{"compound": "iridium monosilicide (IrSi)", "space_group": "Pnma", "system": "Cu impurity, rich limits from the elemental reference phases or the onset of spontaneous vacancy formation, neglecting secondary compound phases", "method": "r2SCAN meta-GGA", "remark": "this method missed its lab check; this route is in doubt", "equilibrium activation energy of diffusion by Ir vacancies, from its most stable site (Ir-rich) [eV]": 4.94, "equilibrium activation energy of diffusion by Ir vacancies, from its most stable site (Si-rich) [eV]": 3.48}